Calculated properties

r2SCAN+rVV10 gives tetragonal NbIr (100)/cubic MgSe2 (110) a shortest interatomic distance across the interface of 2.56 Å and an interface dipole Δ of -0.682 eV.
r2SCAN+rVV10 gives hexagonal Er (10-11)/cubic BeSe (110) a shortest interatomic distance across the interface of 2.72 Å and an interface dipole Δ of -0.813 eV.
r2SCAN+rVV10 gives orthorhombic GdScO3 (110)/trigonal SiO2 (10-10) a shortest interatomic distance across the interface of 1.62 Å.
r2SCAN+rVV10 gives cubic Li (100)/tetragonal Sr4As2O (001) a shortest interatomic distance across the interface of 2.86 Å and an interface dipole Δ of 1.21 eV.
r2SCAN+rVV10 gives cubic Au (111)/cubic NbRuSb (110) a shortest interatomic distance across the interface of 2.66 Å and an interface dipole Δ of 1.16 eV.
r2SCAN+rVV10 predicts that trigonal Ag2F (01-11)/cubic CdSe (110), fit 2 has a shortest interatomic distance across the interface of 2.25 Å and an interface dipole Δ of -0.138 eV.
r2SCAN+rVV10 gives cubic Nb (111)/rhombohedral KNO3 (11-20) a shortest interatomic distance across the interface of 1.83 Å and an interface dipole Δ of 0.0157 eV.
r2SCAN+rVV10 predicts that tetragonal Pt2Si (101)/trigonal CaMg2Sb2 (0001) has a shortest interatomic distance across the interface of 2.51 Å and an interface dipole Δ of 1.38 eV.
r2SCAN+rVV10 predicts that orthorhombic CoAsS (010)/orthorhombic SrBi2Ta2O9 (100) has a shortest interatomic distance across the interface of 2.04 Å and an interface dipole Δ of -0.468 eV.
r2SCAN+rVV10 gives Cmcm ZrSi2(010) on P-3m1 La2O2Se(01-11) a shortest interatomic distance across the interface of 2.19 Å and an interface dipole Δ of 1.67 eV.
r2SCAN+rVV10 predicts that F-43m ZnS(110) on P4/nmm AgLaOS(001) has a shortest interatomic distance across the interface of 2.37 Å and an interface dipole Δ of 0.879 eV.
r2SCAN+rVV10 gives hexagonal Ti2AlN (10-10)/tetragonal GeO2 (100) a shortest interatomic distance across the interface of 1.78 Å and an interface dipole Δ of -1.62 eV.
r2SCAN+rVV10 gives cubic Ca (111)/rhombohedral InSe (0001) a shortest interatomic distance across the interface of 2.84 Å and an interface dipole Δ of -2.50 eV.
r2SCAN+rVV10 predicts that tetragonal CuAl2 (101)/cubic RbI (100) has a shortest interatomic distance across the interface of 3.12 Å and an interface dipole Δ of 1.03 eV.
r2SCAN+rVV10 gives Pm-3m NdZn(100) on C2/m Sb2AsS2(20-1) a shortest interatomic distance across the interface of 2.41 Å and an interface dipole Δ of -0.872 eV.
r2SCAN+rVV10 gives P21/c MoO2(100) on Cmc21 Si2N2O(010), fit 3 a shortest interatomic distance across the interface of 1.66 Å and an interface dipole Δ of -1.57 eV.